Calculated properties

Compound & Space group & System & Theory & Remark & Result \\
\hline
p(2×2)-reconstructed Si(100) slab (initially adsorbate-free, tilted dimers) with F added at a surface density of 16.9 nm⁻² & - & recoil ejection of F from the surface, outermost F atom with 1 F-Si bond to the surface, recoil along the outward surface normal, 1.18 nm² cell, 0 K & DFT (r2SCAN) & Bader's method divides the host's own bonds unreliably & average Bader charge on the bonded Si neighbours prior to recoil 2.33 e \\
monoclinic ZrO2 & P21/c & Nb on Zr's site next to Sr on Zr's site, charge -2, spin 1/2, about C1 symmetry, nucleus: Zr with 7 O at 2.06 to 2.27 Å, 3.41 Å from the atom with the most spin & r2SCAN on HSE06 geometries & hardly checked against measurements for such a metal; the isotropic part is numerically unsure by about 3 MHz; the isotropic part lacks core polarization; in a test radical the isotropic part was over 25% off the all-electron value & ⁹¹Zr Fermi contact term A$_{iso}$ -8.37 MHz \\
AlH$_{2}$Cl* → AlHCl* + H* on Al/Cu-terminated θ-CuAl$_{2}$(101) & - & - & optB88-vdW//rev-vdW-DF2 & this method puts whole depositions too far uphill & energy change of the surface reaction, each species adsorbed on its own -0.10 eV \\
rhenium (Re) & P6$_{3}$/mmc & Fe replacing Re at the I$_{2}$ fault, (0001) plane, & RPBE on r2SCAN geometries & not checked against measurements; this method finds another magnetic state & segregation energy at the site closest to the fault plane (negative = bound) -0.014 eV \\
TiAlN$_{2}$ & I4$_{1}$/amd & argon trapped by the aluminum vacancy, Ar next to 6 N and 3 Ti and 5 Al, one Ti atom moved from its own site to a site of Al, including the vacancy's formation, Ar taken from Ar gas, removed Al referred to the pure element & PBEsol on rescaled r2SCAN geometries & not checked against measurements & solution energy E$_{sol}$ excluding zero-point energy 9.79 eV; solution energy E$_{sol}$ with r²SCAN ZPE 9.85 eV \\
amorphous In-Ga-Zn oxide (In:Ga:Zn = 1:1:2) & - & Zn atom (neighbours O at 1.88, 1.89 and 1.95 Å; nearest metal In at 2.95 Å; 2.12 Å from the defect) at an O vacancy (charge +2; the missing O was bonded to 1 Ga and 3 Zn; nearest metals Zn at 2.1 Å, Zn at 2.3 Å, Ga at 2.9 Å, Zn at 2.9 Å and Zn at 3.4 Å) & HSE06 on r2SCAN geometries & such values missed their lab check; a learned potential made the glass & nuclear quadrupole coupling constant C_Q of ⁶⁷Zn 50.2 MHz; EFG tensor asymmetry 0.46 \\
β-Ga2O3 & C2/m & Be on Ga's site next to Li on Ga's site, charge 0, spin 1/2, on the Ga site with 4 O at a mean 1.84 Å and the Ga site with 4 O at a mean 1.84 Å, about C1 symmetry, nucleus: Ga with 6 O at 1.94 to 2.09 Å, 3.23 Å from the atom with the most spin & DD-PBE0 on HSE06 geometries & the isotropic part lacks core polarization & ⁶⁹Ga isotropic hyperfine coupling -19.1 MHz; dipolar hyperfine coupling T(⁶⁹Ga) (A∥ = A$_{iso}$ + 2T) 0.39 MHz \\
polar o-Hf$_{0.75}$Zr$_{0.25}$O$_{2}$ with 3.12% of the cations replaced by Ba and 1.56% of the O sites left vacant as compensation & - & zero external stress, one special quasi-random Hf$_{23}$Zr$_{8}$BaO$_{63}$ cell, domain-wall-free switching with interchange of the spacer and polar layers & DFT-LDA & not checked against measurements & energy difference between the reversed and initial states at fixed dopant positions 30.6 meV per formula unit; spontaneous polarisation along c, taken as half the switched charge 51.7 μC/cm² \\
isolated Au adatom on Ta(100) & - & - & DFT (PBEsol) & the same calculation in r2SCAN+rVV10 missed its lab check on metal adatoms & adatom adsorption energy, E$_{ads}$ = E(slab+atom) − E(slab) − E(atom) -4.688 eV \\
Gd-doped, O-deficient tetragonal ZrO$_{2}$ (P42/nmc) with Gd on 12.5% of cation sites and compensating vacancies on 3.12% of O sites & - & +2% biaxial strain relative to the polar phase's (001) plane, lowest-energy orientation for this phase, one Zr$_{28}$Gd$_{4}$O$_{62}$ SQS cell & DFT (PBEsol) & not checked against measurements; the tetragonal cell is distorted, and is tetragonal only on average & one third of the trace of the optical dielectric tensor 5.09 \\
the C11b MoSi2(110) / 4 atomic planes of bcc W(110) / C11b MoSi2(110) junction & - & listed from the bottom up, matched at 4:10:4 surface cells, strained by up to 0.7%, each crystal's close-packed rows turned from the last one's by 4° then 4° & DFT (r2SCAN) & an idealized interface & interlayer spacing (between the W and the upper MoSi2) 2.32 Å; minimum W–Si separation between W and the overlying MoSi$_{2}$ 2.60 Å; minimum W–Mo separation between W and the overlying MoSi$_{2}$ 2.73 Å \\
hexagonal gallium nitride & - & complex of Ga-site Sc and Ga-site Fe, charge +1, spin 2, about C1 symmetry, nucleus: Ga with 4 N at 1.93 to 2.00 Å, 3.18 Å from the atom with the most spin & r2SCAN on HSE06 geometries & - & ⁶⁹Ga quadrupolar coupling constant C$_{Q}$ 18.2 MHz; net unpaired spin inside the atomic Voronoi polyhedron 0.013 electrons \\
gaseous PH2(OH) & - & name: hydroxyphosphine & binary-encounter-Bethe (BEB) theory on G0W0 levels//ωB97X-D3(BJ) & not checked against measurements & total cross section for ionization by electron impact at 100 eV 6.11 Å²; total cross section for ionization by electron impact at 200 eV 4.84 Å²; total cross section for ionization by electron impact at 500 eV 2.83 Å²; total cross section for ionization by electron impact at 1000 eV 1.71 Å² \\
2H-aluminum nitride & - & complex of Al-site Ti and Al-site Sc, -1 charge state, spin-1, near-Cs symmetry & hybrid DFT (HSE06) & - & summed spin population Σρ(Al) 0.14 electrons; summed spin population Σρ(N) 0.23 electrons; summed spin population Σρ(Sc) 0.20 electrons; summed spin population Σρ(Ti) 1.43 electrons \\
amorphous InGaO_x (In/Ga = 3/1) & - & In atom (bonded to 5 O; 3.42 Å from the defect) at interstitial H (charge +1; as a hydroxyl; nearest metals In at 2.7 Å, In at 2.7 Å, In at 2.8 Å, In at 2.9 Å and In at 3.0 Å) & DFT (r2SCAN) & such values missed their lab check, which had only other elements; a learned potential made the glass; includes a lasting rearrangement of the glass; the sign means little, as η is near 1 & QCC C_Q for In-115 143 MHz; EFG tensor asymmetry 0.98 \\
monoclinic hafnium oxide & P2$_{1}$/c & complex of a native O interstitial and Hf-site Nb, charge -2, spin 1/2, about C1 symmetry, nucleus: O with 2 Hf at 2.07 to 2.16 Å, 1 Nb at 2.08 Å and 2 O at 2.31 to 2.37 Å, part of the defect, 2.08 Å from the atom with the most spin & r2SCAN on HSE06 geometries & in a test radical the isotropic part was over 25% off the all-electron value & ¹⁷O isotropic hyperfine coupling constant -4.11 MHz; anisotropic ¹⁷O hyperfine coupling constant b (A∥ = a + 2b) -4.97 MHz \\